Simulation summary

Formula & Case & Theory & Remark & Result \\
\hline
a-HfO₂ with a surface OH coverage of 6.7 per nm² & tetrakis(dimethylamido)hafnium adsorbed on a full inhibitor layer of pinacolborane (bound by HBpin + H* → BC6H12O2* + H2; 3.3 per nm²), less one molecule per cell,, 1.19 nm² supercell & transition-state theory on ωB97M-V//r2SCAN+rVV10 & not checked against measurements; one patch of a glass that a learned potential made; with estimated vibrations & Arrhenius activation energy of molecular desorption (250 °C) 0.96 eV; log10 of the rate constant of molecular desorption in s⁻¹ (150 °C) 7.6; log10 of the rate constant of molecular desorption in s⁻¹ (250 °C) 9.8; log10 of the rate constant of molecular desorption in s⁻¹ (350 °C) 11.3 \\
a-SiO₂ with a surface OH coverage of 4.1 per nm² & RuO4 adsorbed on a full inhibitor layer of (dimethylamino)dimethyl(octyl)silane (bound by SiMe2(nOct)(NMe2) + H* → SiC10H23* + C2H7N; 2.8 per nm²), less one molecule per cell,, 1.45 nm² supercell & transition-state theory on rev-vdW-DF2//r2SCAN+rVV10 & not checked against measurements; a better pose may have been missed; one patch of a glass that a learned potential made; the reference layer relaxed to a lower form; the slab has a lower form; with estimated vibrations & Arrhenius activation energy of molecular desorption (250 °C) 0.26 eV; log10 of the rate constant of molecular desorption in s⁻¹ (150 °C) 12.2; log10 of the rate constant of molecular desorption in s⁻¹ (250 °C) 12.9 \\
clean tungsten (110) surface & dicarbonyl(methylcyclopentadienyl)(nitrosyl)molybdenum adsorbed on a full inhibitor layer of aniline (bound by aniline → C6H6N* + ½ H2; 2.7 per nm²), less one molecule per cell,, 1.48 nm² supercell & transition-state theory on optB88-vdW//r2SCAN+rVV10 & not checked against measurements; with estimated vibrations & Arrhenius activation energy of molecular desorption (250 °C) 1.19 eV; log10 of the rate constant of molecular desorption in s⁻¹ (150 °C) 7.9; log10 of the rate constant of molecular desorption in s⁻¹ (250 °C) 10.6; log10 of the rate constant of molecular desorption in s⁻¹ (350 °C) 12.4 \\